DFT results

PBEsol on r2SCAN+rVV10 geometries run on a free-standing (001) film of 6 cation layers cut from monoclinic (P21/c) Hf0.5Zr0.5O2, Hf and Zr in alternate planes, 2×1 cell, bare, doped with 1 Ce for Hf per 53 Å² cell, dopants in the second cation layer at the face with the lower vacuum level before doping (remark: the same calculation in r2SCAN+rVV10 missed its lab check) finished: segregation energy from the film's middle (negative if favorable) = -0.058 eV per Ce
LDA on r2SCAN+rVV10 geometries run on a free-standing (101) film of 6 cation layers cut from tetragonal (P42/nmc) ZrO2, indexed on a 3.6 × 3.6 × 5.2 Å cell, bare, doped with 1 Ce for Zr per 45 Å² cell, dopants in the outermost cation layer (remark: the same calculation in r2SCAN+rVV10 missed its lab check) finished: segregation energy from the film's middle (negative if favorable) = -0.972 eV per Ce